{"formula": "InGaZnO4 (amorphous)", "case": "Ga atom (neighbours O at 1.82, 1.82, 1.87 and 1.89 Å; nearest metal Ga at 2.93 Å; 2.61 Å from the defect) at interstitial H (charge +1; as a hydroxyl; nearest metals Ga at 2.4 Å, Zn at 2.6 Å, Ga at 2.6 Å, Ga at 3.1 Å and Zn at 3.1 Å)", "xc": "HSE06 ΔSCF on r2SCAN geometries", "remark": "not checked against measurements; a learned potential made the glass; without the cell's charged background, about 0.2 eV higher per unit of positive charge", "Ga 2p BE shift vs. mean Ga BE of the defect-free film [eV]": 0.51}